Computed values

Formula  Space group  Functional  G$_{VRH}$ [GPa]  Hill-averaged Young's modulus [GPa]  Poisson's ratio (Voigt–Reuss–Hill average)  Longitudinal acoustic velocity (polycrystalline average) [km/s]  Isotropic aggregate V$_S$ [km/s]  θ$_D$ from the mean sound velocity [K]
IrPt$_2$PdSi$_4$  Pm, no. 6  SevenNet-0 (machine-learned potential)  20.47  58.56  0.430  3.909  1.366  186.8